Calculated properties

We ran r2SCAN+rVV10 on bcc lithium(110) deposited on cubic magnesium aluminate (110) (remark: this method failed a lab check: work of separation) and found that its work of separation is 1.55 J/m². When fcc aluminum(111) deposited on trigonal CaMg2Bi2(0001) is calculated with r2SCAN+rVV10, the shortest distance across is 2.76 Å and the interface dipole is 0.795 eV. We ran r2SCAN+rVV10 on ML tin monosulfide contacted by vanadium disulfide and found that its unrelaxed work of separation is 0.386 J/m², its spacing is 3.06 Å, its work function of the contact is 5.68 eV and its change of vacuum level on adding the sheet is -0.830 eV. We ran r2SCAN+rVV10 on Pm-3n V3Si(100) on Pnma TiB(001) and found that its work of separation is 4.84 J/m², its shortest distance across is 2.04 Å and its contact potential is -0.365 eV. When hexagonal boron nitride (0001) deposited on orthorhombic ScAlN2(010) [wurtzite (10-10)] is calculated with r2SCAN+rVV10, the work of separation is 0.668 J/m², the shortest distance across is 1.62 Å and the interface dipole is 0.288 eV. When fcc cobalt(111)/hexagonal KSnAs(10-10) is calculated with r2SCAN+rVV10 with HSE06 band edges (remark: this method failed a lab check: a barrier's change between two metals on one substrate), the electron barrier is 0.516 eV and the hole barrier is 0.345 eV. We ran r2SCAN+rVV10 with HSE06 band edges on tetragonal AlGaAs2(100) [zincblende (110)]/cubic strontium fluoride (110) and found that its valence offset (film less substrate) is 6.09 eV and its conduction offset (film less substrate) is -1.23 eV. When tetragonal titanium trialuminide (112)/orthorhombic yttrium orthoaluminate (100), fit 2 is calculated with r2SCAN+rVV10 with HSE06 band edges (remark: this method failed a lab check: a barrier's change between two metals on one substrate), the electron barrier is 2.82 eV and the hole barrier is 4.53 eV. When rhombohedral barium hexafluoronickelate(IV) (10-10) deposited on silica(001) (P4_12_12) is calculated with r2SCAN+rVV10, the shortest distance across is 1.65 Å. When tetragonal silver indium sulfide (101)/tetragonal lead tetrafluoride (001) is calculated with r2SCAN+rVV10 with HSE06 band edges, the valence offset (film less substrate) is 3.21 eV and the conduction offset (film less substrate) is 0.912 eV. We ran r2SCAN+rVV10 with HSE06 band edges on rhombohedral barium hexafluorogermanate (01-12)/tetragonal lithium cyanamide (101) and found that its valence offset (film less substrate) is -5.17 eV and its conduction offset (film less substrate) is -1.53 eV. We ran r2SCAN+rVV10 with HSE06 band edges on P42/mnm TiO2(100) on Fm-3m CaO(100) and found that its valence offset (film less substrate) is -2.21 eV and its conduction offset (film less substrate) is -4.15 eV. We ran r2SCAN on W3Ru in contact with a-ZrO2 (remark: a learned potential made the glass) and found that its work function of the parted electrode is 4.33 eV and its unrelaxed work of separation is 2.92 J/m². When cubic titanium nitride (100)/cubic dysprosium oxide (110) is calculated with r2SCAN+rVV10 with HSE06 band edges (remark: this method failed a lab check: a barrier's change between two metals on one substrate; 4f levels left out), the electron barrier is 1.22 eV and the hole barrier is 4.27 eV. We ran r2SCAN+rVV10 with HSE06 band edges on cubic sodium fluoride (100)/hexagonal molybdenum diselenide (0001) and found that its valence offset (film less substrate) is -3.22 eV and its conduction offset (film less substrate) is 4.21 eV. When cubic gallium arsenide (100)/kesterite CZTS(100) is calculated with r2SCAN+rVV10 with HSE06 band edges, the valence offset (film less substrate) is 0.372 eV and the conduction offset (film less substrate) is 0.348 eV. When Ti6AlSn (space group P-6m2) is calculated with r2SCAN, the work of adhesion to Ru(0001) by r2SCAN is 5.14 J/m². We ran r2SCAN+rVV10 on trigonal lanthanum oxide (01-11) deposited on orthorhombic germanium selenide (100) and found that its work of separation is 0.655 J/m², its shortest distance across is 1.87 Å and its interface dipole is -1.33 eV. When delafossite PtCoO2(01-12) deposited on hexagonal NdGa2(10-11) is calculated with r2SCAN+rVV10, the work of separation is 2.29 J/m², the shortest distance across is 1.91 Å and the contact potential is 1.02 eV. When P41212 Ti5Si4(100) on P63/mmc InGaO3(10-10) is calculated with r2SCAN+rVV10 with HSE06 band edges (remark: this method failed a lab check: a barrier's change between two metals on one substrate), the electron barrier is 0.166 eV and the hole barrier is 3.13 eV. We ran r2SCAN+rVV10 with HSE06 band edges on P4/mmm TiAl(101) on Pca21 ZrO2(110), fit 2 (remark: this method failed a lab check: a barrier's change between two metals on one substrate) and found that its electron barrier is 1.20 eV and its hole barrier is 4.30 eV. We ran r2SCAN+rVV10 on Im-3m Ta(110) on P31c Si3N4(10-10) (remark: this method failed a lab check: work of separation) and found that its work of separation is 4.25 J/m². We ran G0W0 from r2SCAN (with r2SCAN's spin-orbit coupling added) on Zn3TeS2 (space group Cc) and found that its theoretical least direct gap by G0W0 with spin-orbit coupling is 2.80 eV and its theoretical excess of the least direct gap over the band gap by G0W0 with spin-orbit coupling is 0.00 eV. We ran r2SCAN+rVV10 with HSE06 band edges on cubic gallium phosphide (111)B/hexagonal lead iodide (0001) [4H polytype] and found that its valence offset (film less substrate) is 1.97 eV and its conduction offset (film less substrate) is 1.99 eV.